Simulation summary

intermetallic TiNbPd14 [P4/mmm] was studied in DFT (r2SCAN), where its volume equals 15.0 Å³/atom.
intermetallic Nb2Cr [I4/mmm] was studied in DFT (r2SCAN), where its fractional change in magnetic moment per fractional change in volume equals 13.8 and its hydrostatic bulk modulus equals 176 GPa.